First-principles data

Formula; Functional; Remark; Reaction energy at infinite separation of the adsorbed species [eV]
adsorbate reaction H2* + O* ⟶ OH* + H* on the (10-11) surface of ruthenium; rev-vdW-DF2; not checked against measurements; -0.22